Simulation summary

According to r2SCAN, Hf12W3Ir49 in Fm-3m, #225 has an incompressibility of 315 GPa.

At the r²SCAN+rVV10 level, Cs8AuTl3In5Ga3 in R-3, #148 shows an incompressibility of 14 GPa.

At the r2SCAN level, MoMn2 in P6_3/mmc, #194 shows an incompressibility of 107 GPa.

At the r2SCAN level, V3CrRu6Zn2 in P-3m1, #164 shows an incompressibility of 250 GPa.

At the r²SCAN+U level, Lu4Cu4Mn3FeSc4O20 in Pm shows an incompressibility of 159 GPa.

According to r2SCAN, O3-NaRhO2 has an incompressibility of 135 GPa.

According to r2SCAN, Al5O3N3 in Pmm2 has an incompressibility of 134 GPa.

According to r2SCAN, Ti4B2N in P2_1, #4 has an incompressibility of 209 GPa.

At the r²SCAN+rVV10 level, In2GaTe4Br in C2, #5 shows an incompressibility of 20 GPa.

At the r²SCAN+U level, CrVO3 in R3c, #161 shows an incompressibility of 229 GPa.

At the r²SCAN+U level, CuAlO3 in Fddd, #70 shows an incompressibility of 161 GPa.

At the r2SCAN level, NiAl2 in Fm-3m, #225 shows an incompressibility of 123 GPa.

According to PBEsol, Nb2MnBe2Al in Cmcm has an incompressibility of 161 GPa.

At the r2SCAN level, ordered Zr0.75Ti0.25B2 in Pmmm, #47 shows an incompressibility of 246 GPa.

According to r2SCAN, Ag2CuPS4 in I-4, #82 has an incompressibility of 67 GPa.

According to r²SCAN+rVV10, SrCaCl4F16 in P422, #89 has an incompressibility of 18 GPa.